First-principles data

crystal, symmetry, functional, result
nickel aluminum germanide (Ni₆AlGe), P4/mmm, r2SCAN meta-GGA, number of 3d electrons per nickel atom in filled states 8.9; normalized first moment of the occupied Ni 3d projected density of states about EF -1.91 eV; number of 3p electrons per aluminum atom in filled states 2.5; normalized first moment of the occupied Al 3p projected density of states about EF -4.14 eV; number of 4s electrons per germanium atom in filled states 1.5; normalized first moment of the occupied Ge 4s projected density of states about EF -10.05 eV
intermetallic MgPd₂Al₂, P-3m1, r2SCAN meta-GGA, number of 4d electrons per palladium atom in filled states 9.4; normalized first moment of the occupied Pd 4d projected density of states about EF -3.70 eV; number of 3p electrons per aluminum atom in filled states 2.3; normalized first moment of the occupied Al 3p projected density of states about EF -3.04 eV
intermetallic FeCo₂Ir, Fm-3m, r2SCAN meta-GGA, number of 3d electrons per iron atom in filled states 6.6; normalized first moment of the occupied Fe 3d projected density of states about EF -3.38 eV; number of 3d electrons per cobalt atom in filled states 7.6; normalized first moment of the occupied Co 3d projected density of states about EF -3.30 eV; number of 5d electrons per iridium atom in filled states 8.1; normalized first moment of the occupied Ir 5d projected density of states about EF -3.70 eV
lanthanum palladium germanide (La₂Pd₂Ge), Immm, r2SCAN meta-GGA, number of 4s electrons per germanium atom in filled states 1.4; normalized first moment of the occupied Ge 4s projected density of states about EF -8.47 eV; number of 4p electrons per germanium atom in filled states 3.0; normalized first moment of the occupied Ge 4p projected density of states about EF -2.29 eV
La₁₂GeSi₅, Immm, r2SCAN meta-GGA, number of 5d electrons per lanthanum atom in filled states 2.2; normalized first moment of the occupied La 5d projected density of states about EF -1.46 eV; number of 4f electrons per lanthanum atom in filled states 0.1; normalized first moment of the occupied La 4f projected density of states about EF -1.20 eV; number of 4s electrons per germanium atom in filled states 1.5; normalized first moment of the occupied Ge 4s projected density of states about EF -7.81 eV
iron nickel boride (Fe₃Ni₂₀B₆), Fm-3m, r2SCAN meta-GGA, number of 3d electrons per iron atom in filled states 6.5; normalized first moment of the occupied Fe 3d projected density of states about EF -3.84 eV; number of 3d electrons per nickel atom in filled states 8.8; normalized first moment of the occupied Ni 3d projected density of states about EF -2.29 eV; number of 2p electrons per boron atom in filled states 2.8; normalized first moment of the occupied B 2p projected density of states about EF -4.92 eV
Zr₆C₂O₃N, C2/m, r2SCAN meta-GGA, number of 4d electrons per zirconium atom in filled states 2.7; normalized first moment of the occupied Zr 4d projected density of states about EF -4.05 eV; number of 2p electrons per carbon atom in filled states 3.3; normalized first moment of the occupied C 2p projected density of states about EF -4.15 eV; number of 2p electrons per oxygen atom in filled states 5.0; normalized first moment of the occupied O 2p projected density of states about EF -6.90 eV
Ba₂GaGeP, P2₁/m, r²SCAN+rVV10, number of 5p electrons per barium atom in filled states 6.0; centroid of the occupied Ba 5p PDOS (E_VBM = 0) -13.52 eV; number of 4s electrons per gallium atom in filled states 1.2; centroid of the occupied Ga 4s PDOS (E_VBM = 0) -6.78 eV; number of 4p electrons per gallium atom in filled states 2.2; number of 4s electrons per germanium atom in filled states 1.5
intermetallic Ba₂Pd₆ZnSn, C2/m, r2SCAN meta-GGA, number of 5s electrons per tin atom in filled states 1.5; normalized first moment of the occupied Sn 5s projected density of states about EF -7.83 eV; number of 5p electrons per tin atom in filled states 2.9; normalized first moment of the occupied Sn 5p projected density of states about EF -2.92 eV
intermetallic Ca₃Zn₉In₂, Immm, r2SCAN meta-GGA, number of 3d electrons per zinc atom in filled states 10; normalized first moment of the occupied Zn 3d projected density of states about EF -7.55 eV; number of 5s electrons per indium atom in filled states 1.6; normalized first moment of the occupied In 5s projected density of states about EF -5.93 eV; number of 5p electrons per indium atom in filled states 3.4; normalized first moment of the occupied In 5p projected density of states about EF -2.97 eV
C₁₀H₁₀Cl₆N₂Pt, Ibam, r²SCAN+rVV10, number of 2p electrons per carbon atom in filled states 2.7; centroid of the occupied C 2p PDOS (E_VBM = 0) -5.25 eV; number of 3p electrons per chlorine atom in filled states 5.4; centroid of the occupied Cl 3p PDOS (E_VBM = 0) -1.72 eV
ZnCo2SbO6, P1, r²SCAN+U, number of 3d electrons per zinc atom in filled states 9.9; centroid of the occupied Zn 3d PDOS (E_VBM = 0) -4.81 eV; number of 3d electrons per cobalt atom in filled states 7.1; centroid of the occupied Co 3d PDOS (E_VBM = 0) -3.03 eV; number of 5s electrons per antimony atom in filled states 0.7; centroid of the occupied Sb 5s PDOS (E_VBM = 0) -8.60 eV
C8H6ClNO4, P-1, r²SCAN+rVV10, number of 2p electrons per nitrogen atom in filled states 1.9; centroid of the occupied N 2p PDOS (E_VBM = 0) -7.27 eV; number of 3p electrons per chlorine atom in filled states 5.0; centroid of the occupied Cl 3p PDOS (E_VBM = 0) -2.54 eV
Y6Ni2In, Immm, r2SCAN meta-GGA, number of 5p electrons per indium atom in filled states 2.6; normalized first moment of the occupied In 5p projected density of states about EF -1.72 eV
NaCeO2, I41/amd, r²SCAN+U, number of 5d electrons per cerium atom in filled states 1.3; centroid of the occupied Ce 5d PDOS (E_VBM = 0) -4.61 eV; number of 4f electrons per cerium atom in filled states 1.2; centroid of the occupied Ce 4f PDOS (E_VBM = 0) -0.41 eV; number of 2p electrons per oxygen atom in filled states 4.9; centroid of the occupied O 2p PDOS (E_VBM = 0) -4.08 eV
CsAg₂SbSe₄, I222, r²SCAN+rVV10, number of 5p electrons per antimony atom in filled states 2.6; number of 4p electrons per selenium atom in filled states 4.7; centroid of the occupied Se 4p PDOS (E_VBM = 0) -2.69 eV